{"formula": "Si dangling bond (three O back bonds) near the SiO2/Si(001) interface (model 2)", "case": "2.6 Å into the amorphous SiO2 from interface 1, total charge +1, reaction: Si-H + H on an anion → bare Si + H2", "xc": "r2SCAN + transition-state theory with a kT/h prefactor", "remark": "one path at one site in one model; the same calculation in HSE06 missed its lab check", "log10 of the zero-point-corrected reverse rate per second (at 125 °C)": 10.3, "log10 of the zero-point-corrected reverse rate per second (at 400 °C)": 11.6}
{"formula": "gaseous CuCl(C2Me2)", "case": "name: (2-butyne)chlorocopper", "xc": "PBE0-D3(BJ)//ωB97X-D3(BJ)", "remark": "not checked against measurements", "adiabatic electron affinity [eV]": 0.56, "anion vertical detachment energy [eV]": 2.38}